Computed values

La2ZnO2 (I4/mmm) by HSE06 => DOS within ~0.2 eV of E_F 0.356 states/eV per atom, VRH shear modulus G 23.13 GPa, polycrystalline Young's modulus (Hill) 61.25 GPa, C11 115.8 GPa, C12 43.47 GPa, C13 32.05 GPa
monoclinic Cr2FeS4 (C2/m), at 3 GPa by HSE03 => DOS within ~0.2 eV of E_F 0.263 states/eV per atom
SrZn2AgGa (I4mm) by HSE06 => DOS within ~0.2 eV of E_F 0.432 states/eV per atom
rhombohedral GaPSc2 (R-3m) by r2SCAN => DOS within ~0.2 eV of E_F 0.398 states/eV per atom, mean Fermi velocity ⟨v_F⟩ 5.747 10⁵ m/s, orientationally averaged unscreened plasma frequency 4.437 eV, ω_p (basal plane) 4.716 eV, unscreened plasma frequency along c 3.819 eV, direction-averaged ρλ 15.72 10⁻¹⁶ Ω m²
SnCSi (Imm2), +1.2% biaxial strain in the (001) plane by r²SCAN+SOC => DOS within ~0.2 eV of E_F 0.156 states/eV per atom, E_strain 2.743 meV atom⁻¹, average in-plane normal stress (+ tensile, − compressive) 2.079 GPa
Li4IrCu (I422) by LDA => DOS within ~0.2 eV of E_F 0.251 states/eV per atom
Mo2ReSSe5 (Cm) by HSE06+D3(BJ) => DOS within ~0.2 eV of E_F 0.310 states/eV per atom
tetragonal GaInLaY (P4mm) by PBEsol => DOS within ~0.2 eV of E_F 0.617 states/eV per atom, mean Fermi velocity ⟨v_F⟩ 3.600 10⁵ m/s, VRH shear modulus G 28.13 GPa, polycrystalline Young's modulus (Hill) 73.26 GPa, C11 78.17 GPa, C12 51.32 GPa
tetragonal AuPdZn (I4mm) by r²SCAN-L => DOS within ~0.2 eV of E_F 0.328 states/eV per atom, mean Fermi velocity ⟨v_F⟩ 8.234 10⁵ m/s
Nb2Pd (P4/nmm), at 2 GPa by HSE06 => DOS within ~0.2 eV of E_F 0.651 states/eV per atom
hexagonal MoRu5 (P-62m) by r2SCAN => DOS within ~0.2 eV of E_F 0.766 states/eV per atom, orientationally averaged unscreened plasma frequency 5.814 eV, ω_p (basal plane) 5.987 eV, unscreened plasma frequency along c 5.453 eV, direction-averaged ρλ 7.886 10⁻¹⁶ Ω m², resistivity–mean free path product in the basal plane 7.511 10⁻¹⁶ Ω m²
Mo2IrNi (Cmmm) by PBEsol => DOS within ~0.2 eV of E_F 0.821 states/eV per atom, mean Fermi velocity ⟨v_F⟩ 3.915 10⁵ m/s, VRH shear modulus G 144.4 GPa, polycrystalline Young's modulus (Hill) 373.3 GPa, orientationally averaged unscreened plasma frequency 6.158 eV, direction-averaged ρλ 7.269 10⁻¹⁶ Ω m²
orthorhombic AlCuGaTi (Pmmm), on the lattice of HfCuGaAl by HSE06 => DOS within ~0.2 eV of E_F 0.341 states/eV per atom, mean Fermi velocity ⟨v_F⟩ 5.961 10⁵ m/s
L12 AgPt3, +1.6% uniaxial strain along [001] by HSE06 => DOS within ~0.2 eV of E_F 0.643 states/eV per atom, mean Fermi velocity ⟨v_F⟩ 5.488 10⁵ m/s, E_strain 1.614 meV atom⁻¹, uniaxial stress (tension positive) 2.002 GPa
rhombohedral Mo2O6TaTi (R3) by SOGGA => DOS within ~0.2 eV of E_F 0.716 states/eV per atom
rhombohedral N2Zr3 (R-3m), at 1.5 GPa by r²SCAN+SOC (remark: doubtful: the average over energy may be far from the value at the Fermi level itself, and can even change the other way) => DOS within ~0.2 eV of E_F 0.425 states/eV per atom